Formula  Symmetry  System  Functional  Energy above the competing-phase mixture (RPBE) [meV/atom]
HfMo₈Ga  R-3m  compare: mixture  RPBE against the same mixture  73
LaNiAl₄  Cmcm  compare: mixture  RPBE against the same mixture  20
BaGe3  P63/mmc  compare: mixture  RPBE against the same mixture  46
Li2HPO4  Pmn21  compare: mixture  RPBE against the same mixture  23
ZrV₂H₃  R-3m  compare: mixture  RPBE against the same mixture  55
LuHg₈Ga  R-3m  compare: mixture  RPBE against the same mixture  257
C49 titanium digermanide  -  compare: mixture  RPBE against the same mixture  23
Mo5NiGe2  I4/mcm  compare: mixture  RPBE against the same mixture  78